pristine Mo(110), inhibitor layer of (dimethylamino)dimethyl(3,3,3-trifluoropropyl)silane (bound by SiMe2(C2H4CF3)(NMe2) → SiC7H15NF3* + ½ H2), 1.54 nm² cell, 0.7 molecules per nm²
functional: r²SCAN+rVV10
⟨d(C–Mo)⟩ for bonds to the surface: 2.39 Å
⟨d(N–Mo)⟩ for bonds to the surface: 2.39 Å
mean charge of a molecule's largest adsorbed fragment from Bader analysis: -0.69 e
Δμz of the cell relative to the uninhibited surface, with z along the outward normal and positive meaning positive end outward: 0.71 e Å